DFT results

compound & symmetry & system & theory & remark & result \\
\hline
the reaction chd* → cyclo[CH2CHCHCHCHCH]* + H* on Mo(110) precovered with 1.8 CH2CHCHCH2 per nm² & - & 1.12 nm² cell, chd: 1,3-cyclohexadiene & harmonic transition-state theory on RPBE//rev-vdW-DF2 & the layer has a lower arrangement that the search missed; may be too fast, as any rise to the separated fragments isn't counted & log10 of the forward rate constant in s⁻¹ (200 °C) 11.5; log10 of the forward rate constant in s⁻¹ (300 °C) 11.8; log10 of the forward rate constant in s⁻¹ (400 °C) 12.1 \\
amorphous HfO2 on amorphous InGa3Zn2O8 & - & Si on Ga's site with added H (charge +2; 1.8 Å into the amorphous InGa3Zn2O8 from the interface; nearest its centre are O at 0.9 Å, H at 1.7 Å and Si at 1.7 Å) in a stack & PBEsol on HSE06 geometries & atoms' shifts narrowly missed their lab check; one small model of the interface; includes a wider rearrangement of the stack & initial-state In 3d binding-energy shift caused by the defect (one atom 2.9 Å from the defect's centre) 0.46 eV; initial-state O 1s binding-energy shift caused by the defect (one atom 3.0 Å from the defect's centre, the lower in value of 2 sorts there) -0.12 eV; initial-state O 1s binding-energy shift caused by the defect (one atom 3.0 Å from the defect's centre, the higher in value of 2 sorts there) 0.42 eV; initial-state O 1s binding-energy shift caused by the defect (one atom 3.4 Å from the defect's centre) 0.43 eV; initial-state Zn 2p binding-energy shift caused by the defect (one atom 3.7 Å from the defect's centre, the lower in value of 2 sorts there) 0.50 eV; initial-state Zn 2p binding-energy shift caused by the defect (one atom 3.7 Å from the defect's centre, the higher in value of 2 sorts there) 0.57 eV \\
amorphous In-Ga-Zn-O (In:Ga:Zn = 2:1:2) & - & H atom (neighbours Zn at 1.57 Å (which has 4 O); nearest O at 2.74 and 2.77 Å) at interstitial H (charge -1; as H on metal; nearest metals Zn at 1.6 Å, Ga at 2.9 Å, In at 3.0 Å, Zn at 3.0 Å and In at 3.5 Å) & LAK on r²SCAN geometries & such values missed their lab check, which had only other elements; a learned potential made the glass; usually not the lowest form at this charge & quadrupole coupling C_Q of ²H 0.064 MHz; field-gradient asymmetry η 0.03 \\
Nb5 adsorbed on clean wurtzite ZnO(10-10) & - & lowest form found, unreacted with the surface & rev-vdW-DF2 & the same calculation in r2SCAN+rVV10 missed its lab check; a larger cell may hold a lower, longer shape; rests on an intact structure that is metastable against reacting with the surface & binding energy per atom against isolated adatoms (positive if bound) 1.55 eV; energy to detach one atom as an isolated adatom 1.97 eV; energy per atom relative to the bulk metal 1.78 eV \\
near-interface N vacancy in Si3N4/GaN(1-100) & - & 0.5 Å into the GaN from interface 2, at a site bonded to 3 Ga + 1 Si & HISS & one site in one model; a metastable level in HSE06; includes a wider rearrangement of the stack; not converged with the cell's size; the same calculation in HSE06 missed its lab check & transition level above valence band of GaN (+2/+1) 1.13 eV \\
bare monoclinic HfO2(001) & - & Cl atom (in AlCl2; bonded to Al) of reacted AlCl3 (split into AlCl2 (on Hf and O) and Cl (on Hf)), coverage 0.95 per nm² & HSE06 ΔSCF on r²SCAN+rVV10 geometries & not checked against measurements; the surface is metastable, as it has a lower form; other products may be lower & core-level Cl 2p3/2 binding-energy shift (relative to Cl bonded to Al in gaseous AlCl3) -2.45 eV \\
Pt(MeCp)Me3 adsorbed on hydroxylated bixbyite In2O3(111), with 3.4 bridging OH per nm² & - & coverage 0.56 per nm², intact & ωB97M-V//r²SCAN+rVV10 & not checked against measurements & adsorption energy (negative if bound) -1.04 eV \\
MgO & Fm-3m & B on Mg's site next to N on O's site, charge +1, spin 1/2, about Cs symmetry, nucleus: B with 2 O at 1.41 Å, 1 N at 1.44 Å and 3 Mg at 2.43 to 2.47 Å, part of the defect, 1.44 Å from the atom with the most spin & HSE06 & this charge is never the stable one & quadrupole coupling eQVzz/h of ¹¹B 3.45 MHz; field-gradient asymmetry η 0.28; net spin on the atom (in its Voronoi cell) -0.009 electrons; net s spin on the atom (in its PAW sphere) -0.006 electrons; net p spin on the atom (in its PAW sphere) -0.017 electrons \\